At the r2SCAN meta-GGA level, the (10-11) surface of Co2Sb3 (R-3c) (10.5 Å film) shows a DOS within ~0.2 eV of EF of 0.810 states/eV per atom. According to DFT (PBEsol), a (110) slab of Pt5ScZn4 (P4/mmm, No. 123) (4.1-Å-thick slab) has a DOS within ~0.2 eV of EF of 0.439 states/eV per atom. According to HSE06 hybrid DFT, a (110) slab of Mg2TiZr (P4mm, No. 99) (8.4-Å-thick slab) has a DOS within ~0.2 eV of EF of 0.701 states/eV per atom. At the HSE06 hybrid DFT level, C2MoSc (P6_3/mmc, No. 194) shows a DOS within ~0.2 eV of EF of 0.569 states/eV per atom. According to r2SCAN meta-GGA, a (11-20) slab of CN2Nb2W (P-6m2, No. 187) (4.4-Å-thick slab) has a DOS within ~0.2 eV of EF of 0.666 states/eV per atom. At the DFT (PBEsol) level, a (001) slab of Al6Ir5 (Immm, No. 71) (19.0-Å-thick slab) shows a DOS within ~0.2 eV of EF of 0.297 states/eV per atom. At the BEEF-vdW level, a (11-20) slab of BiN2STi4 (P-6m2, No. 187) (4.8-Å-thick slab) shows a DOS within ~0.2 eV of EF of 0.765 states/eV per atom. At the r2SCAN meta-GGA level, a (001) slab of Ag2Pd5 (C2/c, No. 15) (7.1-Å-thick slab) shows a DOS within ~0.2 eV of EF of 1.500 states/eV per atom. At the HSE06 hybrid DFT level, a (101) slab of Rh5Zn (P4/mmm, No. 123) (13.1-Å-thick slab) shows a DOS within ~0.2 eV of EF of 0.827 states/eV per atom. According to PBEsol+SOC, Fe7Mn (I4/mmm, No. 139) has a DOS within ~0.2 eV of EF of 0.993 states/eV per atom, a largest local magnetic moment (spin contribution) of 2.251 Bohr magnetons and a highest atom-resolved orbital moment mL in absolute value of 0.049 Bohr magnetons. At the DFT (PBEsol) level, CuHf4Zr (P4/mmm, No. 123) shows a DOS within ~0.2 eV of EF of 1.034 states/eV per atom. At the DFT-LDA level, AlLaMgPd2 (P4/nmm, No. 129) shows a DOS within ~0.2 eV of EF of 0.623 states/eV per atom. At the r2SCAN meta-GGA level, a (0001) slab of In7Mg2 (P-31m, No. 162) (7.3-Å-thick slab) (remark: doubtful: the k-mesh, or the interpolation on it, may be too coarse) shows a DOS within ~0.2 eV of EF of 0.462 states/eV per atom. At the r2SCAN meta-GGA level, a (100) slab of FeGeNb (Pnma, No. 62) (12.5-Å-thick slab) shows a DOS within ~0.2 eV of EF of 0.796 states/eV per atom. At the r²SCAN+SOC level, a (110) slab of HfScZn2 (P4/mmm, No. 123) (9.2-Å-thick slab) shows a DOS within ~0.2 eV of EF of 0.863 states/eV per atom. According to r2SCAN meta-GGA, a (110) slab of AuCuHfIn (F-43m, No. 216) (9.2-Å-thick slab) has a DOS within ~0.2 eV of EF of 0.440 states/eV per atom. At the HSE06 hybrid DFT level, the (100) surface of SrCaSi4 (I-4m2) (10.8 Å film) (remark: doubtful) shows a DOS within ~0.2 eV of EF of 0.304 states/eV per atom. At the TM level, ThCr2Si2-type Fe2Ge2Np shows a DOS within ~0.2 eV of EF of 1.557 states/eV per atom, a spin polarisation of the electronic states near the Fermi level of 59.46 % and a largest local magnetic moment (spin contribution) of 3.472 Bohr magnetons. At the v2-sregTM level, a (101) slab of CaLa4N4 (I4/m, No. 87) (8.9-Å-thick slab) shows a DOS within ~0.2 eV of EF of 0.668 states/eV per atom. At the vdW-DF-cx level, a (010) slab of CdGe2Na6 (C2/m, No. 12) (7.8-Å-thick slab) shows a DOS within ~0.2 eV of EF of 0.390 states/eV per atom. According to r2SCAN meta-GGA, a (110) slab of AlFe5V4 (P4/mmm, No. 123) (6.0-Å-thick slab) (remark: doubtful) has a DOS within ~0.2 eV of EF of 0.809 states/eV per atom, a spin polarisation of the electronic states near the Fermi level of -24.34 % and a largest local magnetic moment (spin contribution) of 2.661 Bohr magnetons. According to r²SCAN+SOC, a (100) slab of Al3Pt2Sr2 (C2/m, No. 12) (14.6-Å-thick slab) has a DOS within ~0.2 eV of EF of 0.478 states/eV per atom. According to HSE06 hybrid DFT, PtSeTe (C2/m) has a DOS within ~0.2 eV of EF of 0.269 states/eV per atom. At the r2SCAN meta-GGA level, a (110) slab of Al5Ir4Rh (P4/mmm, No. 123) (6.3-Å-thick slab) (remark: doubtful) shows a DOS within ~0.2 eV of EF of 0.442 states/eV per atom. According to optB88-vdW, a (100) film of AuCu2In4 (about 11 Å thick (on the ordered crystal's own axes)) (remark: doubtful) has a DOS within ~0.2 eV of EF of 0.433 states/eV per atom. At the HSE03 level, a (001) slab of C2CrSc2 (C2/m, No. 12) (16.5-Å-thick slab) shows a DOS within ~0.2 eV of EF of 0.475 states/eV per atom. According to DFT-LDA, a (110) slab of Ag3BaY2 (P4/mmm, No. 123) (7.9-Å-thick slab) has a DOS within ~0.2 eV of EF of 1.035 states/eV per atom. According to PBEsol+SOC, Co2Mn (Cmcm, No. 63) has a DOS within ~0.2 eV of EF of 1.192 states/eV per atom. At the HSE03+SOC level, a (11-20) slab of AgBaGaMg (R3m, No. 160) (4.7-Å-thick slab) shows a DOS within ~0.2 eV of EF of 0.571 states/eV per atom. According to r²SCAN+rVV10, a (100) slab of BaCoSi2 (Pmmn, No. 59) (3.9-Å-thick slab) has a DOS within ~0.2 eV of EF of 0.795 states/eV per atom. At the DFT-LDA level, a (100) slab of GeInTe3 (P2_1/m, No. 11) (11.1-Å-thick slab) shows a DOS within ~0.2 eV of EF of 0.417 states/eV per atom. At the r2SCAN meta-GGA level, the (001) surface of Zr5Ni2 (C2/c) (9.3 Å film) shows a DOS within ~0.2 eV of EF of 1.078 states/eV per atom.